PBE0-D3(BJ)/SMD//B3LYP-D4 with no outer waters gives the reaction of [Ti(OH)4(H2O)2] with C5H9NO4 in water to give [Ti(C5H7NO4)(OH)2(H2O)] and 3 H2O (ligand, in any protonation state: L-glutamate) (remark: not checked against measurements, and ωB97M-V/SMD's mean absolute error on binding constants is 8.1 log units) a log K value for the reaction at 25 °C of 9.0.
LC-ωPBE-D3(BJ)/SMD//B3LYP-D4 with no outer waters and a literature proton hydration energy predicts that the proton-assisted ligand exchange of aqueous [ZrCl3(OH)(H2O)2] with Cl⁻ ([ZrCl3(OH)(H2O)2] + Cl⁻ + H⁺ ⇌ [ZrCl4(H2O)2] + H2O) (remark: not checked against measurements, and ωB97M-V/SMD's mean absolute error on binding constants is 8.1 log units) has a log K value for the reaction at 25 °C of 4.1.
LC-ωPBE-D3(BJ)/SMD//B3LYP-D4 with no outer waters gives the aqueous-phase conversion of [MoO3(OH)]⁻ to [MoO3(H3SiO4)]⁻ by H4SiO4 with release of H2O (ligand, in any protonation state: silicate) (remark: not checked against measurements, and ωB97M-V/SMD's mean absolute error on binding constants is 8.1 log units) a log K value for the reaction at 25 °C of 1.4.
ωB97M-V/SMD//B3LYP-D4 with 12 explicit outer waters plus a DLPNO-CCSD(T) correction found without them gives the substitution step from [MoO2(OH)2(H2O)] + C6H6O3 to [MoO2(C6H5O3)(OH)(H2O)] + H2O in water (ligand, in any protonation state: maltolate) (remark: not checked against measurements, and ωB97M-V/SMD's mean absolute error on binding constants is 1.8 log units) a log K value for the reaction at 25 °C of 10.0.
ωB97M-V/SMD//B3LYP-D4 with 12 explicit outer waters plus a DLPNO-CCSD(T) correction found without them predicts that the proton-assisted ligand exchange of aqueous [AsCl(OH)2] with Cl⁻ ([AsCl(OH)2] + Cl⁻ + H⁺ ⇌ [AsCl2(OH)] + H2O) (remark: not checked against measurements, and ωB97M-V/SMD's mean absolute error on binding constants is 1.8 log units) has a log K value for the reaction at 25 °C of -3.8.
LC-ωPBE-D3(BJ)/SMD//B3LYP-D4 with no outer waters and a literature proton hydration energy predicts that the aqueous equilibrium [Hf(OH)4(H2O)2] + HSO4⁻ + H⁺ ⇌ [Hf(SO4)(OH)2(H2O)3] + H2O (ligand, in any protonation state: sulfate) (remark: not checked against measurements, and ωB97M-V/SMD's mean absolute error on binding constants is 8.1 log units) has a log K value for the reaction at 25 °C of 12.5.
r2SCAN-D4/SMD//B3LYP-D4 with no outer waters predicts that the substitution step from [Hf(OH)4(H2O)2] + C3H4O4 to [Hf(C3H2O4)(OH)2(H2O)3] + H2O in water (ligand, in any protonation state: malonate) (remark: not checked against measurements, and ωB97M-V/SMD's mean absolute error on binding constants is 8.1 log units) has a log K value for the reaction at 25 °C of 9.3.
ωB97M-V/SMD//B3LYP-D4 with no outer waters gives the aqueous equilibrium [MoOF4(HF)] + HF ⇌ [MoF6(H2O)] (remark: not checked against measurements, and ωB97M-V/SMD's mean absolute error on binding constants is 8.1 log units) a log K value for the reaction at 25 °C of -17.8 and a ΔrG° at 25 °C of 101.8 kJ/mol.
ωB97M-V/SMD//B3LYP-D4 with 12 explicit outer waters plus a DLPNO-CCSD(T) correction found without them gives the reaction of [Sn(OH)4(H2O)2] with C6H6O2 in water to give [Sn(C6H4O2)(OH)2(H2O)2] and 2 H2O (ligand, in any protonation state: catecholate) (remark: not checked against measurements, and ωB97M-V/SMD's mean absolute error on binding constants is 1.8 log units) a log K value for the reaction at 25 °C of 6.8.
ωB97M-V/SMD//B3LYP-D4 with 12 explicit outer waters plus a DLPNO-CCSD(T) correction found without them predicts that the aqueous equilibrium [Ti(OH)4(H2O)2] + HSO4⁻ + H⁺ ⇌ [TiO(SO4)(H2O)4] + H2O (ligand, in any protonation state: sulfate) (remark: not checked against measurements, and ωB97M-V/SMD's mean absolute error on binding constants is 1.8 log units) has a log K value for the reaction at 25 °C of 18.3.
ωB97M-V/C-PCM//B3LYP-D4 with no outer waters predicts that the aqueous equilibrium [MoO2(OH)2(H2O)] + C2H6O2 ⇌ [MoO2(C2H5O2)(OH)(H2O)] + H2O (ligand, in any protonation state: ethylene glycol) (remark: not checked against measurements, and ωB97M-V/SMD's mean absolute error on binding constants is 8.1 log units) has a log K value for the reaction at 25 °C of 2.6.
ωB97M-V/C-PCM//B3LYP-D4 with no outer waters predicts that the aqueous equilibrium [VO2(OH)2]⁻ + C3H4O4 ⇌ [VO2(C3H2O4)(H2O)]⁻ + H2O (ligand, in any protonation state: malonate) (remark: not checked against measurements, and ωB97M-V/SMD's mean absolute error on binding constants is 8.1 log units) has a log K value for the reaction at 25 °C of 2.0.
ωB97M-V/SMD//B3LYP-D4 with 12 explicit outer waters plus a DLPNO-CCSD(T) correction found without them predicts that the aqueous conversion of Ti(OH)4(H2O)2, NO3⁻ and H⁺ into TiO(NO3)(OH)(H2O)3 plus H2O (ligand, in any protonation state: nitrate) (remark: not checked against measurements, and ωB97M-V/SMD's mean absolute error on binding constants is 1.8 log units) has a log K value for the reaction at 25 °C of 12.4.
r2SCAN-D4/SMD//B3LYP-D4 with 12 explicit outer waters gives the substitution step from [MoO2(OH)2(H2O)] + C4H6O5 to [MoO2(C4H4O5)(H2O)2] + H2O in water (ligand, in any protonation state: L-malate) (remark: not checked against measurements, and ωB97M-V/SMD's mean absolute error on binding constants is 1.8 log units) a log K value for the reaction at 25 °C of 4.2.
DLPNO-CCSD(T)/CBS//B3LYP-D4 plus ωB97M-V/SMD solvation with no outer waters predicts that the aqueous equilibrium [Sb(OH)3] + C6H8O7 ⇌ [Sb(C6H6O7)(OH)] + 2 H2O (ligand, in any protonation state: citrate) (remark: not checked against measurements, and ωB97M-V/SMD's mean absolute error on binding constants is 8.1 log units) has a log K value for the reaction at 25 °C of 4.4.
r2SCAN-D4/SMD//B3LYP-D4 with 12 explicit outer waters predicts that the aqueous-phase conversion of [MoO3(OH)]⁻ to [MoO3(C2H5O2)]⁻ by C2H6O2 with release of H2O (ligand, in any protonation state: ethylene glycol) (remark: not checked against measurements, and ωB97M-V/SMD's mean absolute error on binding constants is 1.8 log units) has a log K value for the reaction at 25 °C of -1.3.
ωB97M-V/SMD//B3LYP-D4 with 12 explicit outer waters gives the formation of [TiO(C6H4O2)(OH)2]²⁻ and 2 H2O from [TiO(OH)4]²⁻ and C6H6O2 in aqueous solution (ligand, in any protonation state: catecholate) (remark: not checked against measurements, and ωB97M-V/SMD's mean absolute error on binding constants is 1.8 log units) a log K value for the reaction at 25 °C of 7.2 and a ΔrG° at 25 °C of -41.4 kJ/mol.
ωB97M-V/SMD//B3LYP-D4 with 12 explicit outer waters plus a DLPNO-CCSD(T) correction found without them predicts that the substitution step from [NbO(OH)3(H2O)2] + H3PO4 to [NbO(H2PO4)(OH)2(H2O)2] + H2O in water (ligand, in any protonation state: phosphate) (remark: not checked against measurements, and ωB97M-V/SMD's mean absolute error on binding constants is 1.8 log units) has a log K value for the reaction at 25 °C of 5.3.
PBE0-D3(BJ)/SMD//B3LYP-D4 with 12 explicit outer waters gives the aqueous equilibrium [SbF5(OH)]⁻ + HF ⇌ [SbF6]⁻ + H2O (remark: not checked against measurements, and ωB97M-V/SMD's mean absolute error on binding constants is 1.8 log units) a log K value for the reaction at 25 °C of -3.2.
ωB97M-V/C-PCM//B3LYP-D4 with no outer waters gives the substitution step from [TaO(OH)3(H2O)2] + C3H7NO2 to [TaO(C3H7NO2)(OH)3(H2O)] + H2O in water (ligand, in any protonation state: L-alaninate) (remark: not checked against measurements, and ωB97M-V/SMD's mean absolute error on binding constants is 8.1 log units) a log K value for the reaction at 25 °C of 6.4.
ωB97M-V/SMD//B3LYP-D4 with no outer waters predicts that the substitution step from [Hf(OH)4(H2O)2] + H3PO4 to [Hf(HPO4)(OH)2(H2O)3] + H2O in water (ligand, in any protonation state: phosphate) (remark: not checked against measurements, and ωB97M-V/SMD's mean absolute error on binding constants is 8.1 log units) has a log K value for the reaction at 25 °C of 11.1 and a ΔrG° at 25 °C of -63.6 kJ/mol.
PBE0-D3(BJ)/SMD//B3LYP-D4 with 12 explicit outer waters predicts that the reaction of [Ti(OH)4(H2O)2] with C4H4O4 in water to give [TiO(C4H2O4)(H2O)3] and 2 H2O (ligand, in any protonation state: maleate) (remark: not checked against measurements, and ωB97M-V/SMD's mean absolute error on binding constants is 1.8 log units) has a log K value for the reaction at 25 °C of 6.8.
PBE0-D3(BJ)/SMD//B3LYP-D4 with no outer waters predicts that the aqueous-phase conversion of [WO3(OH)]⁻ to [WO2(C6H6O7)(OH)]⁻ by C6H8O7 with release of H2O (ligand, in any protonation state: citrate) (remark: not checked against measurements, and ωB97M-V/SMD's mean absolute error on binding constants is 8.1 log units) has a log K value for the reaction at 25 °C of 7.9.
ωB97M-V/SMD//B3LYP-D4 with 12 explicit outer waters gives the formation of [Hf(C6H5O7)(OH)3]²⁻ and 3 H2O from [Hf(OH)6]²⁻ and C6H8O7 in aqueous solution (ligand, in any protonation state: citrate) (remark: not checked against measurements, and ωB97M-V/SMD's mean absolute error on binding constants is 1.8 log units; a structure keeps a stray imaginary mode) a log K value for the reaction at 25 °C of 19.0 and a ΔrG° at 25 °C of -108.3 kJ/mol.